Relaxed structures from a DFT study of Zn on Si's site next to interstitial Li in Si (Fd-3m)

They can include metastable forms, forms that only their symmetry keeps from distorting, and reference structures, such as a clean host or a free molecule. Many lattices were held, and may come from another functional. Learned potentials proposed many of the starting structures, and made any amorphous part.

A supercell with the defect (1 Li, 215 Si and 1 Zn atoms, net moment 1 μB), relaxed in r2SCAN:
217
Lattice="16.3327 0 0 0 0 16.3327 0 -16.3327 0" pbc="T T T"
Si 6.13 -15.653 0.679
Si 11.571 -15.66 0.664
Si 0.733 -15.625 0.73
Si 3.41 -12.927 0.681
Si 8.853 -12.934 0.674
Si 14.29 -12.934 0.673
Si 0.682 -10.211 0.68
Si 6.129 -10.211 0.68
Si 11.571 -10.213 0.676
Si 3.404 -7.489 0.681
Si 8.845 -7.492 0.683
Si 14.29 -7.49 0.682
Si 0.683 -4.768 0.684
Si 6.126 -4.766 0.683
Si 11.543 -4.812 0.731
Si 3.411 -2.043 0.683
Si 8.836 -2.037 0.687
Si 14.291 -2.044 0.686
Si 4.768 -14.291 2.039
Si 10.214 -14.296 2.034
Si 15.647 -14.284 2.048
Si 2.042 -11.569 2.041
Si 7.49 -11.572 2.037
Si 12.93 -11.57 2.04
Si 10.21 -8.851 2.04
Si 4.766 -8.849 2.042
Si 15.654 -8.849 2.041
Si 2.044 -6.128 2.044
Si 7.487 -6.127 2.043
Si 4.767 -3.406 2.045
Si 15.655 -3.406 2.043
Si 7.48 -0.682 2.049
Si 12.927 -0.677 2.04
Si 12.933 -6.147 2.064
Si 10.196 -3.399 2.05
Si 2.065 -0.687 2.063
Si 8.848 -15.652 3.399
Si 14.29 -15.654 3.405
Si 3.414 -15.649 3.412
Si 0.682 -12.926 3.406
Si 6.128 -12.929 3.4
Si 11.571 -12.933 3.4
Si 3.403 -10.208 3.403
Si 8.848 -10.21 3.4
Si 14.294 -10.21 3.403
Si 0.68 -7.487 3.405
Si 6.125 -7.488 3.403
Si 11.568 -7.498 3.413
Si 3.402 -4.765 3.405
Si 8.843 -4.766 3.409
Si 14.289 -4.764 3.407
Si 0.68 -2.043 3.407
Si 6.122 -2.042 3.407
Si 11.568 -2.041 3.403
Si 2.041 -14.29 4.764
Si 7.488 -14.289 4.759
Si 12.929 -14.291 4.766
Si 4.764 -11.569 4.763
Si 10.209 -11.568 4.761
Si 15.651 -11.569 4.767
Si 2.04 -8.847 4.766
Si 7.486 -8.848 4.763
Si 12.929 -8.849 4.767
Si 4.764 -6.125 4.764
Si 10.207 -6.126 4.766
Si 15.651 -6.124 4.766
Si 2.041 -3.403 4.767
Si 7.485 -3.402 4.766
Si 12.928 -3.401 4.766
Si 4.766 -0.681 4.764
Si 10.208 -0.678 4.763
Si 15.652 -0.68 4.767
Si 11.566 -15.651 6.127
Si 0.679 -15.65 6.126
Si 6.119 -15.648 6.115
Si 3.4 -12.928 6.124
Si 8.847 -12.928 6.121
Si 14.289 -12.93 6.127
Si 0.679 -10.208 6.127
Si 6.125 -10.208 6.124
Si 11.568 -10.203 6.12
Si 3.402 -7.485 6.125
Si 8.846 -7.486 6.126
Si 14.292 -7.485 6.128
Si 0.678 -4.763 6.128
Si 6.125 -4.764 6.126
Si 11.566 -4.762 6.127
Si 3.406 -2.041 6.122
Si 8.846 -2.039 6.125
Si 14.286 -2.039 6.127
Si 4.763 -14.287 7.481
Si 10.204 -14.285 7.484
Si 15.648 -14.293 7.49
Si 2.039 -11.568 7.487
Si 7.486 -11.566 7.484
Si 12.927 -11.555 7.474
Si 4.762 -8.845 7.486
Si 10.207 -8.844 7.485
Si 15.649 -8.847 7.489
Si 2.039 -6.122 7.487
Si 7.486 -6.122 7.487
Si 12.925 -6.122 7.489
Si 4.766 -3.4 7.485
Si 10.209 -3.396 7.49
Si 15.648 -3.397 7.49
Si 2.049 -0.677 7.478
Si 7.471 -0.675 7.469
Si 12.927 -0.677 7.491
Si 3.406 -15.65 8.843
Si 8.821 -15.65 8.823
Si 0.678 -12.93 8.848
Si 6.121 -12.926 8.843
Si 11.572 -12.91 8.827
Si 3.399 -10.206 8.846
Si 8.847 -10.206 8.846
Si 14.289 -10.209 8.85
Si 0.68 -7.486 8.845
Si 6.126 -7.485 8.846
Si 3.408 -4.765 8.843
Si 8.848 -4.76 8.849
Si 0.69 -2.034 8.834
Si 6.128 -2.041 8.846
Si 14.283 -15.647 8.854
Si 11.567 -7.485 8.85
Si 14.284 -4.754 8.852
Si 11.561 -2.028 8.857
Si 2.046 -14.289 10.205
Si 7.481 -14.284 10.201
Si 12.903 -14.272 10.19
Si 4.762 -11.564 10.205
Si 10.206 -11.567 10.204
Si 15.648 -11.574 10.213
Si 2.039 -8.845 10.209
Si 7.487 -8.843 10.207
Si 12.928 -8.847 10.21
Si 4.766 -6.123 10.208
Si 10.209 -6.119 10.211
Si 15.642 -6.127 10.204
Si 2.049 -3.394 10.199
Si 7.491 -3.397 10.212
Si 12.926 -3.381 10.228
Si 4.766 -0.678 10.205
Si 15.66 -0.681 10.204
Si 10.177 -0.65 10.186
Si 11.531 -15.62 11.511
Si 0.724 -4.804 11.543
Si 6.128 -15.651 11.567
Si 0.685 -15.647 11.565
Si 3.406 -12.928 11.566
Si 8.83 -12.915 11.567
Si 14.287 -12.943 11.567
Si 0.679 -10.209 11.568
Si 6.12 -10.201 11.565
Si 11.569 -10.212 11.57
Si 3.411 -7.493 11.565
Si 8.847 -7.484 11.57
Si 14.288 -7.487 11.574
Si 6.129 -4.765 11.568
Si 11.562 -4.751 11.578
Si 3.408 -2.042 11.569
Si 8.859 -2.037 11.57
Si 14.324 -2.035 11.558
Si 4.766 -14.29 12.926
Si 10.192 -14.281 12.9
Si 15.665 -14.286 12.938
Si 2.052 -11.561 12.927
Si 7.476 -11.556 12.926
Si 12.933 -11.575 12.927
Si 4.766 -8.847 12.932
Si 10.21 -8.847 12.928
Si 15.652 -8.849 12.93
Si 2.059 -6.141 12.939
Si 7.48 -6.132 12.933
Si 12.925 -6.12 12.928
Si 4.769 -3.403 12.929
Si 15.698 -3.443 12.883
Si 2.044 -0.675 12.924
Si 7.49 -0.68 12.927
Zn 12.828 -0.598 12.879
Si 10.198 -3.405 12.955
Li 14.211 -1.964 14.231
Si 3.408 -15.653 14.291
Si 8.864 -15.658 14.283
Si 14.336 -15.656 14.281
Si 11.574 -12.95 14.275
Si 0.694 -12.918 14.282
Si 6.13 -12.932 14.289
Si 3.408 -10.207 14.29
Si 8.851 -10.212 14.289
Si 14.29 -10.212 14.29
Si 0.68 -7.491 14.293
Si 6.125 -7.492 14.292
Si 11.569 -7.487 14.293
Si 3.412 -4.766 14.293
Si 8.833 -4.771 14.289
Si 14.287 -4.769 14.299
Si 11.566 -2.052 14.293
Si 0.699 -2.043 14.298
Si 6.129 -2.041 14.29
Si 2.051 -14.281 15.645
Si 7.495 -14.298 15.645
Si 12.944 -14.311 15.633
Si 4.769 -11.569 15.65
Si 10.218 -11.579 15.642
Si 15.654 -11.572 15.648
Si 10.198 -6.132 15.649
Si 2.044 -8.85 15.653
Si 7.489 -8.851 15.651
Si 12.931 -8.849 15.65
Si 4.768 -6.129 15.655
Si 15.655 -6.127 15.656
Si 12.859 -3.452 15.706
Si 2.05 -3.41 15.659
Si 7.484 -3.404 15.655
Si 4.768 -0.681 15.651
Si 10.205 -0.705 15.654
Si 15.71 -0.621 15.704

A supercell with the defect (1 Li, 63 Si and 1 Zn atoms, net moment 1 μB), relaxed in r2SCAN:
65
Lattice="10.8884 0 0 0 0 10.8885 0 -10.8885 0" pbc="T T T"
Si 0.643 -10.188 0.626
Si 6.126 -10.204 0.68
Si 3.391 -7.503 0.688
Si 8.836 -7.477 0.677
Si 0.673 -4.76 0.69
Si 6.16 -4.8 0.652
Si 3.441 -2.043 0.662
Si 8.862 -2.039 0.681
Si 4.774 -8.845 2.05
Si 10.197 -8.839 2.014
Si 2.039 -6.125 2.038
Si 4.81 -3.44 2.005
Si 7.494 -0.673 2.032
Zn 1.942 -0.588 2.005
Si 7.493 -6.125 2.055
Si 10.21 -3.4 2.061
Li 3.337 -1.964 3.343
Si 3.453 -10.213 3.399
Si 8.865 -10.214 3.397
Si 0.685 -7.505 3.392
Si 6.13 -7.483 3.396
Si 3.395 -4.771 3.412
Si 8.852 -4.767 3.396
Si 0.683 -2.046 3.397
Si 6.15 -2.042 3.409
Si 2.05 -8.866 4.751
Si 7.498 -8.843 4.751
Si 4.767 -6.128 4.765
Si 10.208 -6.137 4.752
Si 1.969 -3.446 4.811
Si 7.498 -3.411 4.771
Si 10.217 -0.701 4.758
Si 4.823 -0.624 4.816
Si 0.679 -10.215 6.115
Si 3.401 -7.491 6.123
Si 8.85 -7.488 6.122
Si 6.126 -4.766 6.127
Si 3.398 -2.044 6.13
Si 8.85 -2.036 6.123
Si 6.17 -10.18 6.167
Si 0.655 -4.804 6.161
Si 4.754 -8.845 7.497
Si 10.211 -8.846 7.48
Si 2.034 -6.132 7.496
Si 7.484 -6.125 7.487
Si 4.763 -3.402 7.489
Si 10.202 -3.396 7.49
Si 2.039 -0.675 7.486
Si 7.496 -0.688 7.487
Si 8.83 -10.203 8.83
Si 0.681 -7.483 8.842
Si 6.116 -7.482 8.849
Si 8.847 -4.763 8.848
Si 6.128 -2.036 8.84
Si 3.391 -10.207 8.858
Si 3.398 -4.76 8.852
Si 0.673 -2.032 8.853
Si 2.015 -8.838 10.201
Si 7.481 -8.84 10.203
Si 4.745 -6.132 10.214
Si 10.209 -6.12 10.207
Si 2.031 -3.385 10.226
Si 7.492 -3.388 10.204
Si 4.771 -0.679 10.206
Si 10.18 -0.651 10.184

A supercell with the defect (1 Li, 63 Si and 1 Zn atoms, net moment 1 μB), relaxed in HSE06:
65
Lattice="10.8884 0 0 0 0 10.8885 0 -10.8885 0" pbc="T T T"
Si 0.63 -10.175 0.609
Si 3.46 -2.057 0.649
Si 6.129 -10.202 0.68
Si 3.39 -7.503 0.688
Si 8.833 -7.474 0.676
Si 0.67 -4.761 0.692
Si 6.159 -4.798 0.652
Si 8.862 -2.039 0.683
Si 4.78 -8.841 2.048
Si 10.194 -8.836 2.012
Si 2.039 -6.126 2.037
Si 4.812 -3.443 2.013
Si 7.495 -0.673 2.032
Zn 1.924 -0.572 2.013
Si 7.492 -6.124 2.055
Si 10.208 -3.404 2.062
Si 3.473 -10.212 3.407
Si 8.866 -10.215 3.397
Si 0.685 -7.508 3.39
Si 6.132 -7.481 3.397
Si 3.392 -4.774 3.415
Si 8.85 -4.769 3.398
Si 0.678 -2.064 3.409
Li 3.335 -1.965 3.352
Si 6.152 -2.042 3.411
Si 2.054 -8.869 4.747
Si 7.5 -8.844 4.749
Si 4.769 -6.128 4.765
Si 10.21 -6.14 4.751
Si 1.971 -3.454 4.817
Si 7.499 -3.412 4.772
Si 10.217 -0.704 4.758
Si 4.83 -0.63 4.821
Si 0.679 -10.216 6.112
Si 3.4 -7.491 6.122
Si 8.849 -7.489 6.122
Si 6.125 -4.766 6.128
Si 3.397 -2.046 6.132
Si 8.849 -2.036 6.124
Si 6.171 -10.179 6.168
Si 0.651 -4.808 6.164
Si 4.755 -8.843 7.494
Si 10.212 -8.847 7.477
Si 2.036 -6.131 7.496
Si 7.485 -6.125 7.486
Si 4.764 -3.402 7.49
Si 10.202 -3.396 7.491
Si 2.038 -0.674 7.485
Si 7.496 -0.687 7.486
Si 8.828 -10.202 8.827
Si 0.679 -7.48 8.839
Si 6.115 -7.481 8.849
Si 8.844 -4.763 8.849
Si 6.128 -2.035 8.841
Si 3.389 -10.204 8.855
Si 3.396 -4.758 8.854
Si 0.67 -2.03 8.852
Si 2.017 -8.832 10.195
Si 7.482 -8.838 10.2
Si 4.745 -6.131 10.214
Si 10.209 -6.12 10.205
Si 2.025 -3.384 10.227
Si 7.492 -3.386 10.205
Si 4.775 -0.671 10.201
Si 10.175 -0.652 10.179

A supercell with the defect (1 Li, 63 Si and 1 Zn atoms, net moment 1 μB), relaxed in PBEsol:
65
Lattice="10.8884 0 0 0 0 10.8885 0 -10.8885 0" pbc="T T T"
Si 0.645 -10.193 0.63
Si 6.164 -4.804 0.649
Si 6.121 -10.206 0.682
Si 3.39 -7.507 0.692
Si 8.836 -7.478 0.675
Si 0.674 -4.759 0.689
Si 3.426 -2.036 0.674
Si 8.863 -2.039 0.682
Si 10.196 -8.839 2.014
Si 2.04 -6.123 2.038
Si 4.808 -3.443 1.997
Si 7.491 -0.674 2.034
Zn 1.958 -0.585 1.997
Si 4.769 -8.848 2.057
Si 7.494 -6.125 2.058
Si 10.216 -3.394 2.062
Li 3.34 -1.964 3.343
Si 3.444 -10.22 3.4
Si 8.866 -10.215 3.397
Si 0.688 -7.507 3.39
Si 6.129 -7.483 3.396
Si 3.395 -4.766 3.412
Si 8.855 -4.763 3.393
Si 0.697 -2.033 3.384
Si 6.144 -2.043 3.408
Si 7.497 -8.842 4.75
Si 10.208 -6.137 4.749
Si 2.053 -8.863 4.753
Si 4.766 -6.126 4.765
Si 1.963 -3.445 4.809
Si 7.498 -3.41 4.769
Si 10.222 -0.701 4.754
Si 4.824 -0.62 4.818
Si 0.68 -10.213 6.114
Si 3.402 -7.491 6.124
Si 8.85 -7.488 6.122
Si 6.127 -4.765 6.125
Si 3.398 -2.044 6.125
Si 8.854 -2.035 6.119
Si 6.174 -10.178 6.172
Si 0.654 -4.808 6.162
Si 4.751 -8.847 7.499
Si 10.21 -8.846 7.481
Si 2.035 -6.132 7.498
Si 7.483 -6.125 7.488
Si 4.762 -3.401 7.487
Si 10.202 -3.395 7.49
Si 2.039 -0.675 7.486
Si 7.498 -0.692 7.486
Si 8.828 -10.203 8.83
Si 0.681 -7.483 8.843
Si 6.115 -7.483 8.849
Si 8.847 -4.763 8.848
Si 6.126 -2.036 8.84
Si 3.391 -10.211 8.862
Si 3.397 -4.76 8.852
Si 0.675 -2.033 8.853
Si 2.014 -8.84 10.203
Si 7.476 -8.842 10.205
Si 4.741 -6.134 10.215
Si 10.209 -6.12 10.208
Si 2.035 -3.385 10.226
Si 7.491 -3.386 10.204
Si 4.767 -0.686 10.211
Si 10.179 -0.651 10.183

A supercell with the defect (1 Li, 63 Si and 1 Zn atoms, net moment 1 μB), relaxed in RPBE:
65
Lattice="10.8884 0 0 0 0 10.8885 0 -10.8885 0" pbc="T T T"
Si 0.631 -10.178 0.615
Si 6.163 -4.802 0.649
Si 6.125 -10.205 0.681
Si 3.391 -7.505 0.691
Si 8.834 -7.475 0.675
Si 0.674 -4.759 0.689
Si 3.44 -2.044 0.666
Si 8.863 -2.039 0.683
Si 10.193 -8.835 2.015
Si 2.04 -6.124 2.038
Si 4.811 -3.444 2.002
Si 7.493 -0.674 2.034
Zn 1.94 -0.578 1.995
Si 4.773 -8.846 2.054
Si 7.492 -6.125 2.058
Si 10.212 -3.4 2.062
Li 3.336 -1.963 3.344
Si 3.455 -10.215 3.406
Si 8.866 -10.215 3.397
Si 0.688 -7.507 3.391
Si 6.13 -7.482 3.397
Si 3.395 -4.768 3.412
Si 8.853 -4.766 3.396
Si 0.687 -2.048 3.397
Si 6.147 -2.043 3.409
Si 7.498 -8.843 4.75
Si 2.053 -8.866 4.753
Si 4.767 -6.127 4.765
Si 10.209 -6.139 4.75
Si 1.967 -3.45 4.814
Si 7.498 -3.411 4.77
Si 10.219 -0.703 4.756
Si 4.827 -0.625 4.82
Si 0.68 -10.215 6.114
Si 3.401 -7.491 6.124
Si 8.85 -7.488 6.122
Si 6.126 -4.766 6.127
Si 3.398 -2.045 6.128
Si 8.852 -2.036 6.121
Si 6.173 -10.177 6.171
Si 0.653 -4.809 6.163
Si 4.752 -8.846 7.498
Si 10.211 -8.846 7.48
Si 2.036 -6.132 7.497
Si 7.484 -6.125 7.488
Si 4.763 -3.402 7.489
Si 10.203 -3.395 7.49
Si 2.039 -0.676 7.485
Si 7.497 -0.691 7.486
Si 8.827 -10.203 8.828
Si 0.681 -7.482 8.841
Si 6.115 -7.482 8.849
Si 8.847 -4.763 8.848
Si 6.128 -2.036 8.84
Si 3.391 -10.21 8.86
Si 3.397 -4.759 8.852
Si 0.675 -2.032 8.853
Si 2.017 -8.836 10.198
Si 7.479 -8.84 10.204
Si 4.743 -6.134 10.215
Si 10.209 -6.12 10.207
Si 2.034 -3.385 10.227
Si 7.493 -3.387 10.204
Si 4.77 -0.682 10.207
Si 10.176 -0.653 10.179
